Computed values

Within r²SCAN+rVV10 with HSE06 band edges, Cu (100) on top of Gd3NbO7 (010) (remark: this method failed a lab check: a barrier's change between two metals on one substrate; 4f levels left out) is found to have an electron barrier of 1.24 eV and a hole barrier of 3.02 eV.

ErSb/Si (001) was studied in r²SCAN with HSE06 band edges (remark: this method failed a lab check: a barrier's change between two nitrides or other such compounds on Si or Ge; 4f levels left out), where its electron barrier equals 0.448 eV and its hole barrier equals 0.671 eV.